Within r2SCAN ΔSCF on r2SCAN+rVV10 geometries, a surface Zn atom (bonded to 3 O, and to O of the adsorbate; 1.6 Å below the adsorbate-free surface's top heavy atom) beside intact adsorbed Si(OEt)4 on InGaZnO$_4$ (amorphous, bare surface) (coverage 0.86 per nm²) (remark: its lab check passed, but had no case like this; one small patch, and a learned potential made the glass; at best metastable, as a reacted form is lower) is found to have a core-level Zn 2p3/2 binding-energy shift (relative to the substrate's own line) of 0.18 eV, an initial-state part of the Zn 2p3/2 shift (relative to the substrate's own line) of 0.02 eV and a final-state (screening) part of the Zn 2p3/2 shift (relative to the substrate's own line) of 0.16 eV.
Within r2SCAN ΔSCF on r2SCAN+rVV10 geometries, a surface Zn atom (bonded to 4 O; 1.2 Å below the adsorbate-free surface's top heavy atom; one of 3 alike) beside the adsorbed product of the step O-H* + GaMe3 → O-GaMe2* + CH4 on hydroxylated wurtzite ZnO(0001), with 5.6 bridging OH per nm² (coverage 0.92 per nm²) (remark: its lab check passed, but had no case like this; the slab has an unscreened polarization field; the slab's own field lowers the top's lines by roughly 0.2 eV against the substrate's; the product may have lower forms) is found to have a core-level Zn 2p3/2 binding-energy shift (relative to the substrate's own line) of 0.59 eV and an initial-state part of the Zn 2p3/2 shift (relative to the substrate's own line) of 0.36 eV.